First-principles data

- C6H6N2O4S in #4: r²SCAN+rVV10 mean Bader charge (C) 0.01 e, mean Bader charge (H) 0.26 e, mean Bader charge (O) -0.94 e, mean Bader charge (N) -0.53 e, mean Bader charge (S) 3.24 e
- Sr2Ir4InGe3 in #115: r²SCAN formation energy -0.60 eV/atom
- Zr2RhAs in P21/m: r²SCAN unscreened plasma energy of free electrons 3.38 eV, least unscreened plasma energy over polarisations 3.01 eV, lowest plasmon 16.85 eV, sunlight absorbed by an opaque piece 48 %, daylight through a 10 nm film 27 %, width of hyperbolic range 0.00 eV
- C4H8N2O2S in #2: r²SCAN with spin–orbit coupling valence spin splitting 0.00 meV, valence spin splitting coefficient α 0.00 eV Å, conduction spin splitting 0.00 meV, conduction spin splitting coefficient α 0.00 eV Å